Calculated properties

[r2SCAN+U] MgNi₄O₈ (space group R3̄m): average second-order on-site IFC of Mg atoms = 209 N/m, average second-order on-site IFC of Ni atoms = 496 N/m, average second-order on-site IFC of O atoms = 260 N/m
[r2SCAN+U] FeSn(PO₄)₂ (space group P2₁/m): average second-order on-site IFC of Fe atoms = 161 N/m, average second-order on-site IFC of Sn atoms = 423 N/m, average second-order on-site IFC of P atoms = 998 N/m, average second-order on-site IFC of O atoms = 350 N/m
[r2SCAN] La₆SbO₁₂ (space group R3̄): average second-order on-site IFC of La atoms = 145 N/m, average second-order on-site IFC of Sb atoms = 424 N/m, average second-order on-site IFC of O atoms = 122 N/m
[r2SCAN] CaZn₂Ti₂O₇ (space group Imm2): average second-order on-site IFC of Ca atoms = 110 N/m, average second-order on-site IFC of Zn atoms = 153 N/m, average second-order on-site IFC of Ti atoms = 457 N/m, average second-order on-site IFC of O atoms = 209 N/m
[r2SCAN+rVV10] K2NaAlP2 (space group Ibam): average second-order on-site IFC of K atoms = 31 N/m, average second-order on-site IFC of Na atoms = 52 N/m, average second-order on-site IFC of Al atoms = 144 N/m, average second-order on-site IFC of P atoms = 109 N/m
[r2SCAN+rVV10] CH₃NH₃AsO₂·H₂O (space group P2₁): average second-order on-site IFC of C atoms = 854 N/m, average second-order on-site IFC of H atoms = 237 N/m, average second-order on-site IFC of As atoms = 415 N/m, average second-order on-site IFC of O atoms = 315 N/m, average second-order on-site IFC of N atoms = 927 N/m
[r2SCAN] Heusler Ni₂ZrGa (space group Fm3̄m): average second-order on-site IFC of Ni atoms = 64 N/m, average second-order on-site IFC of Zr atoms = 193 N/m, average second-order on-site IFC of Ga atoms = 111 N/m
[r2SCAN] CaPtSbO₆ (space group P3̄1c): average second-order on-site IFC of Ca atoms = 98 N/m, average second-order on-site IFC of Pt atoms = 730 N/m, average second-order on-site IFC of Sb atoms = 438 N/m, average second-order on-site IFC of O atoms = 216 N/m